DFT results

pseudobrookite-type FeTi2O5 by r²SCAN+U shifted to the HSE06 gap => RI at 589 nm (along a) 2.40, nb(589 nm) 2.58, refractive index along the c axis at 589 nm 2.49
SrAlSi5O2N7 in P1 by r²SCAN shifted to the HSE06 gap => threshold energy for direct absorption of 1 per micrometer 5.49 eV, calculated absorption threshold measured from the band-gap energy 0.74 eV, threshold energy for direct absorption of 10 per micrometer 6.28 eV, direct absorption coefficient at 589 nm 0.00 per μm, photovoltaic efficiency limit of a 0.5 μm film from direct optical transitions 0.0 %
La15Y4Mg in P4/mmm, tetragonal by r2SCAN => volume 37.1 A^3/atom
BTe in R-3m, rhombohedral by r²SCAN+rVV10 shifted to the HSE06 gap => calculated absorption threshold measured from the band-gap energy 1.34 eV, threshold energy for direct absorption of 10 per micrometer 3.54 eV, direct absorption coefficient at 589 nm 0.00 per μm, photovoltaic efficiency limit of a 0.5 μm film from direct optical transitions 0.9 %
Li2Ca3Al in P-3m1, trigonal by r2SCAN => DOS(EF) 0.60 per eV per atom
La2CrC2 in P4_2/mnm, tetragonal by r2SCAN => first-neighbor distance r(Cr–C) 1.97 Å, first-neighbor distance r(La–C) 2.46 Å
Pd5AuAl3 in P63/mcm by r2SCAN => hyperbolic bandwidth 0.00 eV, mean imaginary dielectric constant ε₂ due to interband transitions at wavelengths of 800 to 2500 nm 34
Ba2Ag4GeBi3 in P-4m2 by r²SCAN+rVV10 => absorptive part of the interband relative permittivity at 3 eV 14, absorptive part of the interband relative permittivity at 5 eV 6.6